Task: estimate the r2SCAN ΔSCF on r2SCAN+rVV10 geometries result for a surface Hf atom (bonded to 6 O, and to Cl of the adsorbate; 1.8 Å below the adsorbate-free surface's top heavy atom) beside the adsorbed product of the step O-HfCl3* + H2O → O-HfCl2(OH)* + HCl (earlier: HfCl4 binds at O-H and loses Cl as HCl) on hydroxylated monoclinic HfO2 (-111) facet with 2.3 terminal OH and 2.3 μ-OH groups per nm² (adsorbate coverage of 0.76 per nm²) (remark: its lab check passed, but had no case like this; its calibration, in a metal, may not carry over; the product may have lower forms; less sure for a transition metal in a compound).
Answer: Hf 4f7/2 binding energy (referenced to the vacuum level of the adsorbate-free surface, calibrated to one measured line) 21.52 eV